When α-nitrate of potash is calculated with r2SCAN+rVV10, the density is 2.26 g/cm³, the decomposition energy ΔE$_d$ (compound minus competing phases) is 7 meV/atom and the cohesive energy (E$_{coh}$) is 3.96 eV/atom. Experiment gives it a density of 2.109 g/cm³ (orthorhombic, 289 K) and a cohesive energy of 1804.1 kJ/mol (enthalpy of atomisation at 298 K). We ran r²SCAN on CuNi$_2$Ti [Pmmn] and found that its density is 8.05 g/cm³, its decomposition energy ΔE$_d$ (compound minus competing phases) is 23 meV/atom, its cohesive energy (E$_{coh}$) is 4.80 eV/atom and its Fermi-level density of states is 0.51 per eV per atom. When ReSc$_6$O$_{12}$ [R$\bar{3}$] is calculated with r²SCAN, the density is 5.01 g/cm³, the decomposition energy ΔE$_d$ (compound minus competing phases) is 14 meV/atom and the cohesive energy (E$_{coh}$) is 6.87 eV/atom. We ran r²SCAN on AuSb [Fm$\bar{3}$m] and found that its density is 11.43 g/cm³, its decomposition energy ΔE$_d$ (compound minus competing phases) is 27 meV/atom, its cohesive energy (E$_{coh}$) is 3.00 eV/atom and its Fermi-level density of states is 0.47 per eV per atom. We ran r2SCAN+rVV10 on BiDy$_3$O$_4$Cl$_4$ [P4mm] and found that its density is 7.34 g/cm³ and its decomposition energy ΔE$_d$ (compound minus competing phases) is 7 meV/atom. When Rh$_4$Sc$_3$Li [R$\bar{3}$m] is calculated with r²SCAN, the density is 7.38 g/cm³, the decomposition energy ΔE$_d$ (compound minus competing phases) is -3 meV/atom, the cohesive energy (E$_{coh}$) is 5.30 eV/atom and the Fermi-level density of states is 0.38 per eV per atom. When Ni$_8$Co [I4/mmm] is calculated with r²SCAN, the density is 9.27 g/cm³, the decomposition energy ΔE$_d$ (compound minus competing phases) is -1 meV/atom, the cohesive energy (E$_{coh}$) is 4.67 eV/atom and the Fermi-level density of states is 0.82 per eV per atom. We ran r2SCAN+rVV10 on TaZrO$_4$ [P2$_1$/c] and found that its density is 7.59 g/cm³, its decomposition energy ΔE$_d$ (compound minus competing phases) is 124 meV/atom, its cohesive energy (E$_{coh}$) is 7.53 eV/atom and its Fermi-level density of states is 0.49 per eV per atom. We ran r2SCAN+rVV10 on Bi$_3$SbS$_6$ [P2$_1$/m] and found that its density is 6.02 g/cm³, its decomposition energy ΔE$_d$ (compound minus competing phases) is 32 meV/atom and its cohesive energy (E$_{coh}$) is 3.28 eV/atom. When WGd$_2$O$_6$ [P2$_1$2$_1$2$_1$] is calculated with r2SCAN+U, the density is 8.14 g/cm³ and the decomposition energy ΔE$_d$ (compound minus competing phases) is 9 meV/atom. When VCu$_2$O$_5$ [C2/m] is calculated with r2SCAN+U, the density is 4.13 g/cm³ and the decomposition energy ΔE$_d$ (compound minus competing phases) is 90 meV/atom. When BiErO$_3$ [R3c] is calculated with r2SCANh, the density is 9.05 g/cm³ and the decomposition energy ΔE$_d$ (compound minus competing phases) is 46 meV/atom. When La$_2$BaTe$_3$ [P$\bar{3}$m1] is calculated with r²SCAN, the density is 5.97 g/cm³, the decomposition energy ΔE$_d$ (compound minus competing phases) is 16 meV/atom, the cohesive energy (E$_{coh}$) is 4.70 eV/atom and the Fermi-level density of states is 0.48 per eV per atom. When Cu$_2$Y$_2$Si$_3$ [Cmcm] is calculated with r²SCAN, the density is 5.38 g/cm³, the decomposition energy ΔE$_d$ (compound minus competing phases) is 42 meV/atom, the cohesive energy (E$_{coh}$) is 4.99 eV/atom and the Fermi-level density of states is 0.21 per eV per atom. When Th$_3$BaAs$_4$ [R$\bar{3}$m] is calculated with r2SCAN+rVV10, the density is 8.08 g/cm³, the decomposition energy ΔE$_d$ (compound minus competing phases) is 6 meV/atom, the cohesive energy (E$_{coh}$) is 5.76 eV/atom and the Fermi-level density of states is 0.38 per eV per atom. We ran r²SCAN on In$_2$AsP [P$\bar{4}$m2] and found that its density is 5.14 g/cm³, its decomposition energy ΔE$_d$ (compound minus competing phases) is 6 meV/atom and its cohesive energy (E$_{coh}$) is 3.14 eV/atom. We ran r2SCAN+rVV10 on In$_2$CuY [Cmcm] and found that its density is 7.53 g/cm³, its decomposition energy ΔE$_d$ (compound minus competing phases) is 29 meV/atom, its cohesive energy (E$_{coh}$) is 3.89 eV/atom and its Fermi-level density of states is 0.38 per eV per atom. We ran r²SCAN on ZnSc$_2$Y [Pnma] and found that its density is 4.22 g/cm³, its decomposition energy ΔE$_d$ (compound minus competing phases) is 64 meV/atom, its cohesive energy (E$_{coh}$) is 3.57 eV/atom and its Fermi-level density of states is 0.74 per eV per atom. We ran r²SCAN on Ru$_2$Bi$_5$O$_{12}$ [C2/m] and found that its density is 8.73 g/cm³ and its cohesive energy (E$_{coh}$) is 4.29 eV/atom. We ran r2SCAN+rVV10 on SrSiN2 [P21/c] and found that its density is 4.38 g/cm³, its decomposition energy ΔE$_d$ (compound minus competing phases) is -93 meV/atom and its cohesive energy (E$_{coh}$) is 5.55 eV/atom. We ran r²SCAN on wurtzite aluminum monophosphide and found that its density is 2.34 g/cm³ and its cohesive energy (E$_{coh}$) is 4.23 eV/atom. Measurements on AlP (F-43m) find a cohesive energy of 4.26 eV per atom. Measurements on AlP (cubic, F-43m) find a density of 2.4 g/cm³ (300 K). We ran r²SCAN on Sc4HfN4 [I4/m] and found that its density is 5.97 g/cm³, its decomposition energy ΔE$_d$ (compound minus competing phases) is 56 meV/atom, its cohesive energy (E$_{coh}$) is 6.53 eV/atom and its Fermi-level density of states is 0.26 per eV per atom. When Fe$_4$PrB$_4$ [P4$_2$/n] is calculated with r²SCAN, the density is 6.86 g/cm³, the decomposition energy ΔE$_d$ (compound minus competing phases) is 53 meV/atom and the Fermi-level density of states is 0.43 per eV per atom. When zinc-blende BePo [F-43m] is calculated with r2SCAN+rVV10, the density is 7.25 g/cm³, the decomposition energy ΔE$_d$ (compound minus competing phases) is -105 meV/atom and the cohesive energy (E$_{coh}$) is 3.28 eV/atom. Experimentally, BePo (F-43m) has a density of 7.3 g/cm³ (sphalerite).